First-principles data

Q: What does RPBE//r²SCAN+rVV10 give for the reaction SiH4(g) → SiH3* + H* (dissociative adsorption) at the two atoms of one dimer (bare Ge and bare Ge) on 2×1-reconstructed clean Si(001) (2.36 nm² cell) (remark: r2SCAN+rVV10 missed its lab check on barriers)?
A: The activation energy with respect to the adsorbed reactant is 0.51 eV, the relative energy of the transition state (zero = separated reactants) is 0.69 eV, the reverse activation energy is 1.63 eV and the overall energy barrier (largest rise from any state to a later one) is 0.69 eV.

Q: What does DFT (r2SCAN) give for an Au-for-Ni substitution (Au_Ni) in NiSi (nickel monosilicide) (Pnma, orthorhombic) (remark: not checked against measurements)?
A: The heat of solution of gold (references: bulk Au and bulk Ni) is 1.85 eV.

Q: What does ωB97M-V/C-PCM//B3LYP-D4 give for the process H2O + P(O)(OH)2(OB(OH)2) → H3PO4 + B(OH)3 in the aqueous phase (undissociated molecules at 1 mol/L in pure water, no explicit solvent) (remark: checked against only a few measurements)?
A: The reaction free energy at 25 °C is -17.5 kJ/mol.

Q: What does hybrid DFT (HSE06) give for a pair made of a N-for-O substitution and H in an interstitial position (N_O–H_i) in monoclinic hafnium dioxide (in its lowest form at each charge) (remark: the pair may not be bound; not checked against measurements)?
A: The change in defect formation energy at -1.5% volumetric strain under hydrostatic deformation, charge state -2, Fermi level at the VBM is 137 meV, the change in defect formation energy at +1.5% volumetric strain under hydrostatic deformation, charge state -2, Fermi level at the VBM is -91 meV, the ΔE_form (+2% biaxial strain, (001) plane, q = -2, E_F at VBM) is -266 meV, the formation energy relative to the unstrained crystal at -1% strain under [100] uniaxial stress, charge -2, Fermi energy at the valence band edge is 139 meV and the formation energy relative to the unstrained crystal at +1% strain under [100] uniaxial stress, charge -2, Fermi energy at the valence band edge is -132 meV.

Task: estimate the LC-ωPBE-D3(BJ)/SMD//B3LYP-D4 result for the aqueous-phase reaction of HF and H3O⁺ with the Si cluster model Si(SiH3)2(OH)-SiH3 that breaks the Si–Si bond (3 further explicit waters, etchant at 1 mol/L, its parts already together, associative path) (remark: this method missed its lab check; the change with temperature is unreliable).
Answer: base-10 logarithm of the per-bond Eyring rate in s⁻¹ at 80 °C and a pre-associated etchant concentration of 1 mol L⁻¹ -9.6

Task: estimate the r²SCAN with a full core hole result for an O atom (of a hydroxyl; neighbours Ga at 2.02 Å (which has 5 O), Zn at 2.07 Å (4 O), In at 2.48 Å (6 O); H at 0.979 Å; 0.98 Å from the defect) at interstitial H (charge +1; as a hydroxyl; nearest metals Ga at 2.5 Å, Zn at 2.6 Å, In at 2.8 Å, In at 2.8 Å and In at 3.0 Å) in amorphous InGaZnO_x (In/Ga/Zn molar ratio 2/2/1) (remark: such values missed their lab check; a learned potential made the glass).
Answer: O K-edge NEXAFS onset shift referenced to the same atom without the defect 2.07 eV and shift in the center of gravity of the O K-edge absorption relative to the same atom without the defect 0.68 eV

Task: estimate the r²SCAN+rVV10 result for a top Al atom (originally bonded to 4 F and 2 O) carrying 1 py (py = pyridine) on AlOF in the amorphous phase (in a rebuilt form of the surface, 1.39 nm² cell) (remark: a state may be metastable; one site of one small amorphous model).
Answer: q_Bader(Al) 2.61 e, total net charge on the ligands (Bader) 0.08 e, Δz of the Al atom (positive outward) 0.04 Å, length of the shortest bond between Al and a surface atom 1.78 Å and remaining surface coordination of the Al atom, ligands excluded 5

Task: estimate the transition-state theory on optB88-vdW//r²SCAN+rVV10 result for the reaction O-H* + Ru(tmm)(CO)3 → O-Ru(CO)3(tmm·H)* (Ru(tmm)(CO)3 = tricarbonyl(trimethylenemethane)ruthenium) at a full inhibitor layer of butanoic acid (bound by nPrCOOH + OH* → C4H7O2* + H2O; 3.4 per nm²), less one molecule per cell, on amorphous SiO2 with 4.1 OH/nm² (1.45 nm² cell, gas at 10 Pa) (remark: not checked against measurements; an unconfirmed saddle; one patch of a glass that a learned potential made; the slab has a lower form; with estimated vibrations).
Answer: Arrhenius activation energy of the surface reaction starting from the adsorbed state at 250 °C 0.88 eV, lg(k/s⁻¹) for the reaction starting from the adsorbed state, 250 °C 3.7, log10 of the reverse rate constant in s⁻¹ at 250 °C 2.6 and lg(r_f / s⁻¹) per site, reverse reaction excluded, T = 250 °C -3.1

Q: What does r²SCAN+rVV10 give for polar orthorhombic HfO2 doped with 6.25% Al (cation-site basis) with both compensating (1.56%) and uncompensated (1.56%) vacancies on the O sites (stress-free, one quasi-random Hf30Al2O62 cell)?
A: The V per cation is 32.66 Å^3 and the mean anion polar displacement (fluorite reference) is 0.259 Å.

Task: estimate the B2GP-PLYP-D3(BJ)//ωB97X-D3(BJ) result for the gas-phase DEA channel Bi(NH2)3 + e⁻ → Bi(NH2)2 + NH2⁻ (remark: not checked against measurements).
Answer: thermochemical reaction threshold ΔE(0 K) 1.82 eV

Task: estimate the rev-vdW-DF2 result for the reaction Ir(MeCp)(cod)* → Ir(cyclo[C(CH2)CHCHCHCH])(cod)* + H* on Ir(111) precovered with 0.6 (MeCp) per nm² (1.61 nm² cell, cod: 1,5-cyclooctadiene) (remark: this method missed its lab check on clean surfaces' barriers; any barrier to entering the layer is left out).
Answer: TS energy vs. gas-phase reactant -0.43 eV

Task: estimate the PBEsol on r²SCAN geometries result for an In atom dissolved interstitially in amorphous Ru50Ta50 (relaxed from the largest voids, mean over sites) (remark: the same calculation in r2SCAN missed its lab check; a learned potential made the glass; some hops don't start from their lowest state; single hops understate the barrier to diffusion).
Answer: activation energy of the lowest-barrier elementary jump 1.66 eV

Q: What does PBE0-D3(BJ)/SMD//B3LYP-D4 give for the aqueous cleavage of the Ge-Ge bond of GeH3-GeH3 (a cluster model of germanium) by HF2⁻ (3 further explicit waters, etchant at 1 mol/L, direct path with no adduct) (remark: this method missed its lab check; rough, as its top isn't a saddle; ωB97M-V's barriers for Ge and SiGe are far above those from measured etch rates)?
A: The largest free energy barrier at 25 °C measured from the reactants or any preceding minimum is 151.0 kJ/mol and the lg(k/s⁻¹) per bond from Eyring theory at 25 °C and c(etchant) = 1 mol/L is -13.7.

Task: estimate the ωB97M-V//r²SCAN+rVV10 result for the etch step (*Ge)2SiF2 + F2(g) → (*Ge)SiF3 + *GeF (F2 breaking the Si-Ge back bond; once the site has reacted with 1 F2; Ge in place of three of the site's Si neighbours) on Si(100)(2×1)-F, one F atop each dimer atom (1.18 nm² cell) (remark: not checked against measurements; a ligand bridges two atoms, which the equation doesn't show).
Answer: reaction energy ΔE_r from the isolated reactants to the product -7.12 eV

Task: estimate the B3LYP-D4/C-PCM result for neutral Ga–O bond hydrolysis in Ga(OH)2(H2O)–OGa(OH)2(H2O) (Ga2O3 cluster model) in water (3 further explicit waters, in pure water, hydrolysis) (remark: this method missed its lab check; the metal has fewer neighbors than in many solids, so may react far more easily than its film; the metal may hold too few waters; ωB97M-V's barriers on metals are below measured ones; forms with a further bridge, which can be much lower, were left out).
Answer: increase in Gibbs energy at 25 °C across the pair of points setting the barrier in ωB97M-V 40.3 kJ/mol

Task: estimate the DD-PBE0 on HSE06 geometries result for Fe in an interstitial position (Fe_i) in α-aluminium oxide (charge +3, spin 1/2, about Ci symmetry, nucleus: O with 1 Fe at 1.89 Å and 4 Al at 1.90 to 2.14 Å, 1.89 Å from the atom with the most spin, mean of 2 alike).
Answer: a_iso(¹⁷O) -0.48 MHz, ¹⁷O anisotropic hfi parameter (A∥ − a)/2 -2.63 MHz and ∫(ρ↑ − ρ↓) dV over the atom's Voronoi cell -0.004 electrons

Task: estimate the rev-vdW-DF2 result for SiCl2F adsorbed on Si-terminated IrSi(011) (axes b < a < c) (remark: this method missed its lab check; some starts fell apart, so it may be short-lived).
Answer: formation energy referenced to gas-phase HF, SiH4, HCl and H2 -4.34 eV

Q: What does r²SCAN + Landauer transport give for Si at the (221)[1-10] Σ9 STGB of bcc Mo (substituting for Mo, 1.12 solute atoms per nm²) (remark: this method missed its lab check on pure metals' clean boundaries; may not be converged)?
A: The solute-induced increase in specific grain boundary resistance is -0.051 fΩ m², the areal resistance is 0.842 fΩ m², the average electron reflection coefficient is 50.2 % and the Landauer conductance per unit area is 0.5960 ×10¹⁵ S/m².

Q: What does r²SCAN+rVV10//rev-vdW-DF2 give for MoOCl4(a) → MoOCl3(a) + Cl(a) on Si-terminated t-MoSi2(112) predosed to a coverage of 19.4 Mo atoms/nm² (1.24 nm² cell) (remark: the same calculation in rev-vdW-DF2 missed its lab check on clean surfaces' barriers; the saddle has no imaginary mode on a rigid slab; an earlier saddle may be higher; the clean surface's value is doubtful)?
A: The E_TS(covered) − E_TS(clean), both relative to the gas phase is -5.35 eV.

Task: estimate the HISS result for O interstitial in amorphous In-Ga-Zn-O (In:Ga:Zn = 3:1:2) (at a site where it rests at charge 0 as a peroxide ion, with O bonded to Ga at 1.92 Å, Zn at 1.98 Å, and O bonded to Ga at 2.02 Å, Ga at 2.09 Å) (remark: a learned potential made the glass; not checked against measurements, and a related check on crystals missed; a single hole may be bound too weakly; one site in one model).
Answer: defect correlation energy U_eff -2.07 eV

Task: estimate the RPBE on r²SCAN geometries result for Si diffusing by the vacancy mechanism in Ti (titanium) (P6_3/mmc, hexagonal) (on Ti's site, paired with a vacancy of Ti) (remark: not checked against measurements).
Answer: migration barrier within the (001) plane 1.04 eV, upper-bound activation energy for migration in three dimensions 1.33 eV, energy of the highest solute–vacancy exchange transition state above the lowest-energy solute–vacancy pair 1.04 eV and vacancy–solute binding energy, positive for attraction 0.06 eV

Task: estimate the LAK on r²SCAN geometries result for an O atom (bonded to 3 In and 1 Zn; 3.62 Å from the defect) at interstitial H (charge +1; as a hydroxyl; nearest metals Zn at 2.4 Å, In at 2.7 Å, In at 2.9 Å, In at 2.9 Å and In at 2.9 Å) in amorphous InGaZnO_x (In/Ga/Zn molar ratio 5/1/3) (remark: such values missed their lab check; a learned potential made the glass; includes a lasting rearrangement of the glass).
Answer: ¹⁷O quadrupole coupling C_Q (eQV_zz/h) 2.60 MHz

Task: estimate the r²SCAN+rVV10 result for zinc-doped Hf0.5Zr0.5O2 in the polar Pca2_1 phase, Zn on 3.12% of cation sites with compensating V_O on 1.56% of O sites ((001) film at 0% biaxial strain, one quasi-random Zr16Hf15ZnO63 cell) (remark: not checked against measurements).
Answer: unit-cell edge length a 5.243 Å, b-axis lattice constant 5.038 Å and unit-cell dimension along the c axis 5.076 Å

Task: estimate the scalar-relativistic r²SCAN result for the isolated neutral Ar–Cd diatomic system (lowest electronic state found).
Answer: energy of the next electron configuration found above the lowest at 0.4 Å separation 0.98 eV, energy of the next electron configuration found above the lowest at 0.5 Å separation 0.03 eV and energy of the next electron configuration found above the lowest at 0.6 Å separation 0.43 eV